{"compound": "amorphous Zn0.43In0.33Sn0.24O1.405", "method": "r2SCAN+rVV10", "remark": "a learned potential made the glass", "optical dielectric constant": 4.40, "zero-frequency dielectric constant": 16.1}
{"compound": "amorphous Mg0.39Al0.37Hf0.24O1.425", "method": "r2SCAN+rVV10", "remark": "a learned potential made the glass", "optical dielectric constant": 3.27, "zero-frequency dielectric constant": 12.2}